Calculated properties

Crystal & Space group & Case & Theory & Remark & Result \\
\hline
N2SSbTi4 & P-6m2, #187 & same cell size and shape as Ti4AsN2S & HSE12s & - & computed E_gap 0.00 eV \\
Ga2GdSrZn2 & P-3m1, #164 & - & DFT-PBEsol & - & lowest zone-center optical phonon frequency (negative if imaginary) 80.21 1/cm \\
Ag4CaSb2 & R-3m & - & TM & - & ΔEf -0.30 eV atom⁻¹ \\
Al2AsSb & Pmm2, #25 & - & DFT-PBEsol & without LO-TO splitting & highest phonon wavenumber at q = 0 (without LO–TO splitting) 358 1/cm \\
Pb2Y & Cmcm, #63 & biaxially strained by +1.5% in the (100) plane, cell otherwise fixed & DFT-PBEsol & without LO-TO splitting & highest phonon wavenumber at q = 0 (without LO–TO splitting) 145 1/cm \\
MgScPtAu & F-43m & - & DFT-PBEsol & - & bulk modulus B0 124 GPa \\
AsSc2Te & R3m, #160 & - & DFT-PBEsol & - & ΔEf -1.34 eV atom⁻¹ \\
Au2CaGa2Sr & P-3m1, #164 & +1.5% [1-100] uniaxial strain & SevenNet-0 (machine-learned potential) & - & strain energy per atom 0.869 meV atom⁻¹; axial stress under uniaxial loading (tensile positive) 0.769 GPa \\